Calculations on YLuTa2O8 in C2, #5 with DFT-HSE06 yield an average distance from Y to its 8 nearest neighbors of 2.354 Å and an average distance from Lu to its 8 nearest neighbors of 2.337 Å.
Calculations on SrLaYF8 in C2, #5 with DFT-r2SCAN yield an average distance from Y to its 8 nearest neighbors of 2.285 Å and an average distance from La to its 8 nearest neighbors of 2.401 Å.
Calculations on M-YTaO4 with DFT-HSE06 yield an average distance from Y to its 8 nearest neighbors of 2.361 Å.